Relaxed structures from a DFT study of Pt on Se's site in free-standing monolayer InSe

They can include metastable forms and reference structures, such as a clean host or a free molecule. Learned potentials proposed many of the starting structures, and made any amorphous part.

A slab (In72PtSe71), relaxed in HSE06:
144
Lattice="24.2335 0 0 -12.1167 20.9868 0 0 0 21" pbc="T T F"
Se 0.001 2.332 7.756
Se 4.046 2.327 7.847
Se 20.187 2.327 7.849
Se -2.019 5.839 7.847
Se 10.089 19.816 7.849
Se 8.079 2.332 7.883
Se 12.117 2.332 7.888
Se 16.155 2.331 7.883
Se 2.019 5.839 7.851
Se 6.06 5.831 7.872
Se 10.098 5.829 7.884
Se 14.136 5.829 7.884
Se 18.174 5.831 7.873
Se -4.039 9.328 7.882
Se 0.001 9.336 7.871
Se 4.039 9.329 7.886
Se 8.077 9.329 7.886
Se 12.117 9.328 7.886
Se 16.156 9.328 7.885
Se -6.058 12.826 7.889
Se -2.019 12.828 7.888
Se 2.02 12.828 7.89
Se 6.058 12.825 7.891
Se 10.096 12.825 7.886
Se 14.137 12.825 7.885
Se -8.077 16.323 7.884
Se -4.036 16.322 7.888
Se 0.001 16.323 7.893
Se 4.037 16.322 7.891
Se 8.077 16.322 7.886
Se 12.117 16.321 7.875
Se -10.09 19.817 7.85
Se -6.051 19.817 7.87
Se -2.017 19.819 7.887
Se 2.018 19.819 7.889
Se 6.051 19.816 7.874
In -0.002 0.027 9.058
In 4.041 0 9.113
In 8.076 -0.002 9.134
In 12.117 0 9.142
In 16.156 -0.001 9.137
In 20.192 -0.001 9.114
In -1.995 3.485 9.057
In 1.998 3.484 9.057
In 6.05 3.497 9.123
In 10.096 3.498 9.139
In 14.138 3.498 9.139
In 18.183 3.497 9.123
In -4.034 6.989 9.123
In -0.002 6.998 9.114
In 4.036 6.989 9.125
In 8.076 6.994 9.134
In 12.117 6.995 9.138
In 16.157 6.994 9.134
In -6.057 10.492 9.139
In -2.017 10.493 9.135
In 2.017 10.493 9.137
In 6.058 10.492 9.143
In 10.097 10.494 9.14
In 14.137 10.494 9.139
In -8.078 13.993 9.14
In -4.039 13.991 9.143
In 0 13.991 9.145
In 4.039 13.991 9.145
In 8.079 13.992 9.143
In 12.117 13.993 9.136
In -10.101 17.496 9.125
In -6.057 17.491 9.134
In -2.02 17.489 9.144
In 2.02 17.489 9.146
In 6.058 17.49 9.138
In 10.101 17.496 9.125
In 4.034 0.002 11.912
In 8.073 0 11.933
In 12.117 -0.001 11.941
In 16.162 -0.001 11.936
In 20.199 0.003 11.913
In 0.001 0.118 11.86
In -1.92 3.44 11.859
In 1.915 3.438 11.86
In 6.034 3.497 11.922
In 10.09 3.496 11.939
In 14.144 3.496 11.939
In 18.201 3.496 11.923
In -4.025 6.974 11.923
In 0.001 6.99 11.913
In 4.025 6.974 11.925
In 8.073 6.993 11.934
In 12.117 6.994 11.938
In 16.161 6.992 11.934
In -6.053 10.488 11.939
In -2.016 10.489 11.934
In 2.017 10.488 11.937
In 6.052 10.487 11.942
In 10.096 10.494 11.939
In 14.138 10.494 11.938
In -8.08 13.998 11.939
In -4.038 13.992 11.942
In 0 13.99 11.945
In 4.038 13.992 11.944
In 8.08 13.999 11.942
In 12.117 13.997 11.936
In -10.109 17.511 11.925
In -6.061 17.494 11.933
In -2.021 17.49 11.944
In 2.021 17.49 11.945
In 6.061 17.494 11.938
In 10.109 17.511 11.925
Se 3.985 2.338 13.142
Se 20.248 2.337 13.147
Se -1.997 5.781 13.145
Se 1.997 5.778 13.146
Se -10.129 19.865 13.147
Se 10.129 19.865 13.145
Pt -0.003 2.332 13.244
Se 8.058 2.334 13.182
Se 12.117 2.334 13.19
Se 16.176 2.335 13.182
Se 6.049 5.824 13.181
Se 10.094 5.829 13.189
Se 14.14 5.829 13.189
Se 18.186 5.823 13.181
Se -4.031 9.309 13.181
Se 0 9.314 13.184
Se 4.031 9.308 13.185
Se 8.076 9.324 13.191
Se 12.117 9.327 13.19
Se 16.158 9.324 13.189
Se -6.06 12.824 13.191
Se -2.021 12.82 13.194
Se 2.02 12.819 13.195
Se 6.06 12.824 13.193
Se 10.099 12.828 13.191
Se 14.135 12.828 13.19
Se -8.089 16.34 13.182
Se -4.044 16.325 13.193
Se 0 16.323 13.198
Se 4.044 16.325 13.196
Se 8.091 16.339 13.185
Se 12.117 16.334 13.184
Se -6.07 19.828 13.182
Se -2.024 19.825 13.193
Se 2.024 19.825 13.194
Se 6.07 19.828 13.186

A slab (In72PtSe71, charge -1, net moment 1 μB), relaxed in r2SCAN+rVV10:
144
Lattice="24.0428 0 0 -12.0214 20.8217 0 0 0 21" pbc="T T F"
Se 0.048 2.342 7.82
Se 4.016 2.321 7.779
Se 8.026 2.314 7.77
Se 12.03 2.309 7.767
Se 16.038 2.308 7.785
Se 20.043 2.295 7.796
Se -1.992 5.778 7.788
Se 2.015 5.786 7.778
Se 6.021 5.79 7.765
Se 10.031 5.788 7.762
Se 14.039 5.784 7.772
Se 18.048 5.774 7.792
Se -4.004 9.24 7.794
Se 0.002 9.239 7.795
Se 4.013 9.263 7.77
Se 8.025 9.263 7.762
Se 12.035 9.262 7.769
Se 16.039 9.253 7.784
Se -6.014 12.722 7.795
Se -2.009 12.716 7.785
Se 1.998 12.717 7.783
Se 6.011 12.733 7.767
Se 10.025 12.736 7.771
Se 14.03 12.734 7.783
Se -8.025 16.205 7.794
Se -4.016 16.194 7.785
Se -0.009 16.189 7.783
Se 4 16.191 7.783
Se 8.014 16.205 7.785
Se 12.022 16.214 7.791
Se -10.017 19.678 7.789
Se -6.022 19.674 7.794
Se -2.012 19.663 7.783
Se 1.997 19.66 7.783
Se 6.01 19.665 7.803
Se 10.005 19.68 7.794
In 6.012 3.472 9.046
In 10.026 3.472 9.038
In 14.033 3.467 9.045
In 4.009 6.94 9.046
In 8.021 6.944 9.035
In 12.033 6.944 9.039
In 6.016 10.416 9.038
In 10.027 10.419 9.039
In 8.016 13.889 9.045
In -0.004 0.022 9.097
In 3.993 0.025 9.08
In 8.004 0.008 9.059
In 12.015 0 9.052
In 20.039 0.001 9.106
In -1.986 3.457 9.098
In 18.052 3.456 9.07
In -3.981 6.919 9.077
In 0.015 6.914 9.079
In 16.046 6.934 9.054
In -5.999 10.404 9.066
In -1.999 10.398 9.063
In 2.006 10.398 9.06
In 14.036 10.417 9.051
In -8.015 13.895 9.066
In -4.007 13.881 9.061
In -0.005 13.873 9.057
In 4.004 13.875 9.051
In 12.024 13.9 9.054
In 1.996 17.347 9.056
In 6.006 17.35 9.063
In -10.023 17.385 9.078
In -6.019 17.362 9.063
In -2.013 17.35 9.057
In 10.017 17.376 9.07
In 4.003 20.818 9.063
In 2.05 3.497 9.159
In 7.994 0.011 11.845
In 12.004 -0.002 11.836
In 6.04 3.474 11.829
In 10.034 3.474 11.821
In 14.021 3.467 11.828
In 8.029 6.949 11.818
In 12.036 6.947 11.823
In 16.049 6.934 11.838
In 4.025 6.963 11.829
In -1.999 10.39 11.847
In 2.003 10.388 11.845
In 6.022 10.423 11.822
In 10.031 10.42 11.823
In 14.038 10.418 11.835
In -4.01 13.879 11.845
In -0.01 13.868 11.842
In 3.997 13.867 11.836
In 8.01 13.879 11.828
In 12.026 13.901 11.837
In -2.019 17.349 11.842
In 1.987 17.342 11.841
In 5.992 17.336 11.848
In -6.026 17.365 11.846
In 3.985 20.813 11.848
In 3.962 0.044 11.869
In 23.861 0.189 11.878
In 22.113 3.221 11.879
In 18.024 3.447 11.855
In -3.953 6.869 11.863
In 0.015 6.878 11.869
In -5.992 10.393 11.851
In -8.02 13.906 11.851
In -10.052 17.434 11.865
In 9.995 17.357 11.856
In 7.988 20.805 11.9
In 1.987 3.459 11.976
Se 8.056 2.324 13.113
Se 12.024 2.313 13.109
Se 15.995 2.305 13.12
Se -1.968 5.662 13.101
Se 6.039 5.8 13.094
Se 10.035 5.791 13.094
Se 14.031 5.784 13.102
Se 18.034 5.772 13.12
Se -3.995 9.216 13.118
Se -0.002 9.232 13.111
Se 4.037 9.284 13.113
Se 8.03 9.265 13.094
Se 12.031 9.259 13.101
Se 16.032 9.25 13.115
Se -6.016 12.721 13.113
Se -2.012 12.713 13.119
Se 1.994 12.712 13.112
Se 6.011 12.726 13.108
Se 10.022 12.729 13.102
Se 14.024 12.729 13.114
Se -8.04 16.224 13.118
Se -4.021 16.193 13.118
Se -0.017 16.184 13.114
Se 3.983 16.175 13.115
Se 7.99 16.169 13.119
Se 12.012 16.202 13.12
Se 5.957 19.634 13.135
Se -6.031 19.673 13.113
Se -2.019 19.662 13.111
Se 1.975 19.653 13.115
Se -10.106 19.758 13.1
Pt 0.059 2.348 13.238
Se 4.111 2.328 13.159
Se 19.956 2.284 13.176
Se 2.067 5.864 13.159
Se 9.952 19.609 13.177

A slab (In72PtSe71, charge -2), relaxed in r2SCAN+rVV10:
144
Lattice="24.0428 0 0 -12.0214 20.8217 0 0 0 21" pbc="T T F"
Se 6.026 5.793 7.745
Se 10.039 5.793 7.742
Se 8.032 9.269 7.743
Se 4.018 2.328 7.762
Se 8.034 2.317 7.752
Se 12.038 2.31 7.75
Se 16.049 2.31 7.782
Se 20.056 2.293 7.803
Se -1.984 5.788 7.77
Se 2.022 5.785 7.763
Se 14.048 5.787 7.756
Se 18.06 5.77 7.793
Se -3.999 9.236 7.788
Se 0.006 9.234 7.795
Se 4.02 9.269 7.754
Se 12.043 9.267 7.752
Se 16.047 9.256 7.775
Se -6.012 12.724 7.789
Se -2.008 12.715 7.777
Se 2 12.716 7.774
Se 6.016 12.74 7.752
Se 10.032 12.743 7.758
Se 14.035 12.74 7.775
Se -8.027 16.211 7.788
Se -4.018 16.195 7.776
Se -0.009 16.189 7.776
Se 4.003 16.194 7.775
Se 8.022 16.214 7.784
Se 12.023 16.225 7.793
Se -10.004 19.68 7.77
Se -6.025 19.68 7.793
Se -2.013 19.666 7.773
Se 2.002 19.661 7.775
Se 6.021 19.671 7.808
Se 10.01 19.692 7.802
Se 0.077 2.36 7.859
In 12.018 0.002 9.04
In 6.014 3.473 9.024
In 10.034 3.476 9.017
In 14.04 3.47 9.032
In 4.011 6.942 9.026
In 8.027 6.948 9.014
In 12.042 6.948 9.021
In 16.055 6.934 9.045
In 6.024 10.422 9.019
In 10.034 10.425 9.022
In 14.043 10.421 9.04
In -0.004 13.872 9.049
In 4.006 13.877 9.041
In 8.021 13.895 9.034
In 12.029 13.908 9.046
In 1.998 17.348 9.049
In -2.013 17.353 9.048
In 0.014 0.026 9.117
In 3.985 0.037 9.075
In 8.005 0.014 9.05
In 20.051 0.01 9.127
In -1.976 3.471 9.122
In 18.068 3.451 9.077
In -3.965 6.914 9.075
In 0.021 6.902 9.076
In -5.991 10.404 9.06
In -1.996 10.396 9.057
In 2.011 10.396 9.052
In -8.01 13.902 9.06
In -4.005 13.882 9.053
In -10.021 17.401 9.075
In -6.02 17.366 9.056
In 6.009 17.355 9.061
In 10.02 17.392 9.078
In 4.009 20.819 9.061
In 2.088 3.519 9.197
In 7.991 0.018 11.838
In 12 -0.001 11.828
In 6.053 3.478 11.806
In 10.042 3.479 11.801
In 14.019 3.469 11.817
In 16.057 6.938 11.83
In 4.034 6.971 11.808
In 8.035 6.953 11.799
In 12.043 6.951 11.807
In -5.986 10.39 11.847
In -1.998 10.385 11.842
In 2.007 10.381 11.839
In 6.029 10.426 11.803
In 10.038 10.425 11.808
In 14.046 10.423 11.827
In -8.02 13.913 11.847
In -4.009 13.88 11.84
In -0.012 13.865 11.835
In 3.996 13.863 11.829
In 8.01 13.876 11.819
In 12.033 13.908 11.831
In -2.023 17.349 11.835
In 1.983 17.339 11.835
In 5.989 17.332 11.848
In -6.03 17.37 11.841
In 3.979 20.813 11.847
In 3.942 0.056 11.869
In 23.797 0.226 11.897
In 22.112 3.143 11.901
In 18.019 3.439 11.866
In -3.935 6.853 11.863
In 0.015 6.854 11.87
In 9.985 17.357 11.867
In -10.058 17.458 11.864
In 7.992 20.809 11.926
In 2.016 3.475 12.022
Se 8.07 2.335 13.1
Se 12.02 2.316 13.098
Se 15.976 2.303 13.12
Se -1.964 5.632 13.098
Se 6.048 5.805 13.075
Se 10.04 5.796 13.076
Se 14.034 5.788 13.09
Se 18.037 5.775 13.115
Se -3.99 9.211 13.113
Se -0.001 9.224 13.1
Se 4.053 9.29 13.101
Se 8.036 9.267 13.077
Se 12.036 9.262 13.088
Se 16.035 9.253 13.111
Se -6.015 12.722 13.107
Se -2.012 12.709 13.114
Se 1.992 12.708 13.105
Se 6.012 12.721 13.1
Se 10.027 12.73 13.091
Se 14.027 12.73 13.111
Se -8.043 16.232 13.112
Se -4.025 16.194 13.113
Se -0.023 16.182 13.107
Se 3.974 16.168 13.112
Se 7.98 16.155 13.121
Se 12.016 16.204 13.117
Se 1.964 19.65 13.111
Se 5.944 19.627 13.136
Se -6.036 19.679 13.099
Se -2.024 19.663 13.103
Se -10.129 19.776 13.097
Se 4.162 2.33 13.168
Se 19.915 2.275 13.218
Se 2.094 5.906 13.168
Se 9.926 19.582 13.217
Pt 0.091 2.364 13.258

A slab (In72PtSe71, charge -2, net moment 2 μB), relaxed in r2SCAN+rVV10:
144
Lattice="24.0428 0 0 -12.0214 20.8217 0 0 0 21" pbc="T T F"
Se 0.045 2.341 7.825
Se 4.012 2.326 7.788
Se 8.024 2.316 7.774
Se 12.03 2.311 7.77
Se 16.037 2.308 7.787
Se 20.044 2.295 7.793
Se -1.988 5.774 7.786
Se 2.017 5.781 7.788
Se 6.023 5.791 7.768
Se 10.033 5.79 7.767
Se 14.042 5.785 7.777
Se 18.052 5.774 7.796
Se -4.003 9.236 7.802
Se 0.003 9.236 7.801
Se 4.014 9.261 7.775
Se 8.027 9.265 7.767
Se 12.037 9.263 7.773
Se 16.041 9.254 7.788
Se -6.015 12.722 7.8
Se -2.009 12.714 7.79
Se 1.998 12.715 7.788
Se 6.013 12.733 7.771
Se 10.027 12.739 7.778
Se 14.031 12.735 7.789
Se -8.027 16.208 7.802
Se -4.019 16.195 7.79
Se -0.01 16.188 7.788
Se 4.001 16.192 7.787
Se 8.015 16.206 7.788
Se 12.023 16.217 7.797
Se -10.02 19.684 7.79
Se -6.025 19.676 7.801
Se -2.014 19.664 7.788
Se 1.998 19.661 7.787
Se 6.012 19.666 7.807
Se 10.008 19.683 7.795
In 10.027 3.474 9.042
In 14.032 3.468 9.049
In 8.024 6.946 9.04
In 12.036 6.946 9.045
In 6.018 10.416 9.043
In 10.029 10.421 9.045
In -0.004 0.022 9.102
In 3.991 0.027 9.086
In 8.004 0.01 9.065
In 12.015 0.001 9.056
In 20.041 0.003 9.108
In -1.99 3.458 9.101
In 6.013 3.475 9.051
In 18.053 3.455 9.068
In -3.976 6.915 9.082
In 0.014 6.912 9.084
In 4.013 6.94 9.051
In 16.049 6.935 9.06
In -5.999 10.404 9.073
In -1.998 10.397 9.07
In 2.007 10.397 9.066
In 14.037 10.418 9.058
In -8.014 13.895 9.073
In -4.007 13.88 9.067
In -0.006 13.872 9.063
In 4.005 13.874 9.057
In 8.017 13.889 9.051
In 12.027 13.902 9.061
In 1.996 17.347 9.061
In 6.006 17.35 9.068
In -10.024 17.391 9.082
In -6.019 17.363 9.07
In -2.013 17.35 9.063
In 10.016 17.378 9.07
In 4.004 20.819 9.068
In 2.045 3.493 9.166
In 12.004 -0.001 11.845
In 6.044 3.48 11.837
In 10.036 3.477 11.829
In 14.021 3.469 11.836
In 12.039 6.948 11.833
In 16.051 6.935 11.848
In 4.031 6.963 11.837
In 8.033 6.951 11.828
In 6.025 10.423 11.83
In 10.032 10.422 11.833
In 14.04 10.42 11.846
In 3.997 13.866 11.846
In 8.012 13.879 11.837
In 12.028 13.904 11.849
In 1.987 17.341 11.849
In 3.962 0.044 11.878
In 7.994 0.011 11.854
In 23.864 0.186 11.882
In 22.106 3.22 11.881
In 18.024 3.448 11.856
In -3.949 6.861 11.871
In 0.016 6.876 11.877
In -5.992 10.392 11.861
In -1.998 10.388 11.856
In 2.003 10.386 11.854
In -8.021 13.907 11.861
In -4.01 13.879 11.855
In -0.011 13.867 11.851
In -2.02 17.348 11.851
In 5.992 17.335 11.856
In -10.057 17.441 11.872
In -6.026 17.366 11.857
In 9.996 17.358 11.858
In 3.984 20.814 11.855
In 7.986 20.806 11.906
In 1.995 3.46 11.984
Se 8.056 2.326 13.121
Se 12.024 2.315 13.118
Se 15.997 2.307 13.126
Se -1.964 5.655 13.112
Se 6.042 5.802 13.108
Se 10.036 5.793 13.105
Se 14.034 5.784 13.112
Se 18.038 5.768 13.129
Se -3.993 9.21 13.123
Se -0.001 9.227 13.122
Se 16.033 9.25 13.127
Se 4.039 9.282 13.121
Se 8.031 9.266 13.106
Se 12.032 9.26 13.112
Se -6.017 12.72 13.124
Se -2.012 12.71 13.129
Se 1.994 12.71 13.122
Se 6.013 12.726 13.118
Se 10.023 12.732 13.113
Se 14.024 12.731 13.127
Se -8.045 16.229 13.124
Se -4.023 16.193 13.129
Se -0.018 16.184 13.124
Se 3.984 16.175 13.125
Se 7.994 16.173 13.126
Se 12.012 16.207 13.13
Se 5.958 19.635 13.142
Se -6.032 19.675 13.123
Se -2.02 19.663 13.122
Se 1.975 19.654 13.125
Se -10.108 19.762 13.112
Pt 0.059 2.35 13.233
Se 4.114 2.33 13.169
Se 19.952 2.284 13.184
Se 2.071 5.863 13.167
Se 9.953 19.611 13.183

A slab (In72PtSe71), relaxed in HSE06:
144
Lattice="24.2335 0 0 -12.1167 20.9868 0 0 0 21" pbc="T T F"
Se 0.003 2.334 7.757
Se 20.188 2.327 7.844
Se -2.019 5.838 7.85
Se -10.09 19.818 7.849
Se 10.089 19.818 7.843
Se 4.047 2.328 7.851
Se 8.078 2.334 7.878
Se 12.116 2.335 7.88
Se 16.155 2.334 7.872
Se 2.021 5.838 7.851
Se 6.06 5.831 7.877
Se 10.097 5.83 7.887
Se 14.135 5.831 7.883
Se 18.174 5.832 7.869
Se -4.039 9.327 7.874
Se 0 9.333 7.863
Se 4.041 9.326 7.877
Se 8.078 9.326 7.886
Se 12.116 9.326 7.886
Se 16.154 9.327 7.881
Se -6.06 12.824 7.878
Se -2.02 12.826 7.871
Se 2.02 12.824 7.872
Se 6.061 12.823 7.879
Se 10.097 12.823 7.882
Se 14.136 12.824 7.88
Se -8.078 16.323 7.873
Se -4.038 16.322 7.871
Se 0 16.323 7.871
Se 4.038 16.32 7.869
Se 8.08 16.322 7.871
Se 12.118 16.32 7.868
Se -6.053 19.818 7.862
Se -2.02 19.822 7.873
Se 2.017 19.822 7.869
Se 6.052 19.817 7.856
In -0.001 0.027 9.056
In 4.042 -0.001 9.111
In 8.076 -0.001 9.126
In 12.116 0 9.128
In 16.156 -0.001 9.119
In -1.996 3.484 9.057
In 1.998 3.485 9.062
In 6.053 3.497 9.125
In 10.096 3.497 9.137
In 14.138 3.497 9.133
In 18.183 3.498 9.116
In -4.035 6.992 9.121
In 0 6.999 9.112
In 4.035 6.991 9.124
In 8.076 6.994 9.14
In 12.117 6.995 9.141
In 16.157 6.994 9.132
In -6.057 10.492 9.132
In -2.018 10.494 9.123
In 2.018 10.492 9.126
In 6.057 10.492 9.136
In 10.097 10.493 9.14
In 14.136 10.493 9.137
In -8.078 13.993 9.131
In -4.038 13.992 9.127
In 0 13.991 9.124
In 4.039 13.991 9.126
In 8.078 13.993 9.132
In 12.117 13.993 9.131
In -10.099 17.494 9.12
In -6.057 17.49 9.123
In -2.019 17.489 9.125
In 2.021 17.49 9.122
In 6.058 17.49 9.118
In 10.101 17.496 9.115
In 8.074 20.985 9.104
In 4.031 0.003 11.91
In 8.07 0 11.926
In 12.116 0 11.927
In 16.161 0 11.918
In 20.198 0.002 11.903
In -0.004 0.117 11.858
In -1.919 3.436 11.859
In 1.921 3.441 11.864
In 6.033 3.496 11.925
In 10.091 3.495 11.937
In 14.144 3.496 11.933
In 18.202 3.497 11.917
In -4.024 6.974 11.921
In -0.002 6.987 11.91
In 4.025 6.975 11.924
In 8.072 6.992 11.939
In 12.117 6.994 11.94
In 16.162 6.992 11.932
In -6.053 10.488 11.931
In -2.017 10.489 11.923
In 2.015 10.486 11.925
In 6.053 10.489 11.936
In 10.096 10.494 11.939
In 14.138 10.494 11.936
In -8.08 13.999 11.931
In -4.038 13.991 11.926
In 0 13.99 11.924
In 4.038 13.99 11.925
In 8.08 13.999 11.931
In 12.117 13.998 11.93
In -10.109 17.513 11.92
In -6.061 17.494 11.923
In -2.021 17.489 11.924
In 2.022 17.49 11.922
In 6.061 17.493 11.918
In 10.109 17.512 11.915
Se 3.986 2.336 13.149
Se 20.247 2.335 13.142
Se -1.999 5.78 13.145
Se 1.996 5.782 13.149
Se -10.131 19.864 13.143
Se 10.126 19.864 13.141
Pt -0.001 2.331 13.243
Se 8.059 2.332 13.179
Se 12.119 2.331 13.183
Se 16.177 2.332 13.172
Se 6.047 5.823 13.185
Se 10.094 5.828 13.191
Se 14.142 5.828 13.187
Se 18.186 5.823 13.178
Se -4.03 9.311 13.175
Se -0.002 9.315 13.175
Se 4.03 9.311 13.179
Se 8.074 9.326 13.19
Se 12.118 9.328 13.191
Se 16.159 9.325 13.186
Se -6.058 12.825 13.179
Se -2.019 12.822 13.177
Se 2.019 12.821 13.177
Se 6.059 12.827 13.182
Se 10.098 12.831 13.186
Se 14.136 12.83 13.185
Se -8.088 16.339 13.174
Se -4.042 16.325 13.177
Se 0.001 16.324 13.175
Se 4.043 16.325 13.174
Se 8.089 16.341 13.171
Se 12.116 16.336 13.177
Se -6.07 19.826 13.175
Se -2.023 19.822 13.177
Se 2.024 19.823 13.175
Se 6.068 19.826 13.169

A slab (In72PtSe71, charge -1, net moment 1 μB), relaxed in HSE06:
144
Lattice="24.2335 0 0 -12.1167 20.9868 0 0 0 21" pbc="T T F"
Se 4.045 2.342 7.777
Se 8.089 2.331 7.764
Se 12.124 2.326 7.76
Se 16.162 2.325 7.775
Se 20.2 2.313 7.787
Se 0.052 2.361 7.809
Se -2.005 5.812 7.796
Se 2.031 5.83 7.777
Se 6.07 5.836 7.759
Se 10.111 5.834 7.757
Se 14.151 5.83 7.766
Se 18.192 5.82 7.787
Se -4.035 9.31 7.793
Se 0 9.312 7.79
Se 4.044 9.337 7.764
Se 8.089 9.337 7.757
Se 12.13 9.335 7.764
Se 16.166 9.327 7.779
Se -6.063 12.822 7.791
Se -2.027 12.816 7.78
Se 2.011 12.817 7.777
Se 6.057 12.834 7.76
Se 10.105 12.837 7.766
Se 14.141 12.834 7.779
Se -8.091 16.335 7.793
Se -4.051 16.321 7.78
Se -0.012 16.316 7.776
Se 4.029 16.319 7.773
Se 8.075 16.332 7.774
Se 12.117 16.342 7.786
Se -10.105 19.841 7.796
Se -6.072 19.829 7.79
Se -2.031 19.818 7.777
Se 2.01 19.814 7.773
Se 6.055 19.819 7.793
Se 10.084 19.835 7.787
In 8.066 0.007 9.032
In 12.109 -0.001 9.023
In 6.059 3.5 9.018
In 10.104 3.499 9.011
In 14.143 3.494 9.017
In 18.193 3.482 9.039
In 4.041 6.995 9.018
In 8.084 6.999 9.008
In 12.129 6.998 9.013
In 16.174 6.988 9.028
In -6.047 10.485 9.041
In -2.015 10.48 9.039
In 2.02 10.479 9.032
In 6.063 10.499 9.01
In 10.106 10.502 9.013
In 14.147 10.499 9.025
In -8.079 14.005 9.041
In -4.041 13.99 9.035
In -0.008 13.983 9.03
In 4.034 13.985 9.022
In 8.078 13.999 9.016
In 12.12 14.01 9.027
In -6.068 17.5 9.039
In -2.031 17.487 9.03
In 2.01 17.483 9.027
In 6.051 17.485 9.032
In 10.092 17.512 9.038
In 4.032 20.982 9.032
In -0.013 0.033 9.075
In 4.026 0.029 9.055
In 20.195 0 9.072
In -1.996 3.47 9.075
In -4.012 6.971 9.054
In 0.019 6.97 9.055
In -10.106 17.524 9.054
In 2.065 3.524 9.153
In 8.058 0.01 11.833
In 6.089 3.502 11.816
In 10.113 3.5 11.808
In 14.131 3.494 11.814
In 18.163 3.472 11.838
In 4.058 7.021 11.816
In 8.092 7.004 11.806
In 12.131 7.001 11.811
In 16.175 6.989 11.826
In -6.041 10.476 11.84
In -2.015 10.473 11.837
In 2.018 10.472 11.833
In 6.069 10.506 11.808
In 10.109 10.502 11.81
In 14.148 10.5 11.824
In -8.084 14.015 11.84
In -4.043 13.989 11.834
In -0.012 13.979 11.829
In 4.028 13.977 11.822
In 8.072 13.988 11.813
In 12.12 14.011 11.825
In -6.074 17.503 11.837
In -2.036 17.485 11.829
In 2.001 17.479 11.825
In 6.037 17.471 11.83
In 10.069 17.49 11.838
In -0.017 20.984 11.822
In 4.013 20.978 11.83
In 4 0.044 11.858
In 24.057 0.186 11.874
In 22.289 3.252 11.874
In -3.986 6.925 11.854
In 0.019 6.941 11.858
In -10.132 17.57 11.854
In 8.046 20.968 11.879
In 1.989 3.482 11.994
Se 4.15 2.344 13.127
Se 8.12 2.342 13.078
Se 12.119 2.33 13.073
Se 16.12 2.321 13.083
Se 20.11 2.298 13.133
Se -1.983 5.715 13.068
Se 6.087 5.846 13.061
Se 10.114 5.837 13.059
Se 14.141 5.829 13.067
Se 18.176 5.814 13.085
Se 2.086 5.922 13.128
Se -4.028 9.292 13.085
Se -0.002 9.311 13.083
Se 8.092 9.338 13.059
Se 12.125 9.332 13.067
Se 16.158 9.323 13.082
Se 4.069 9.36 13.078
Se -6.064 12.822 13.082
Se -2.028 12.815 13.085
Se 2.01 12.815 13.076
Se 6.058 12.828 13.073
Se 10.099 12.83 13.067
Se 14.133 12.829 13.081
Se -4.052 16.321 13.085
Se -0.017 16.313 13.079
Se 4.013 16.304 13.079
Se 8.05 16.297 13.083
Se 12.104 16.331 13.084
Se -8.103 16.35 13.084
Se -6.074 19.828 13.083
Se -2.034 19.818 13.076
Se 1.99 19.808 13.079
Se 6.003 19.789 13.093
Se 10.025 19.763 13.134
Se -10.178 19.91 13.067
Pt 0.039 2.353 13.243
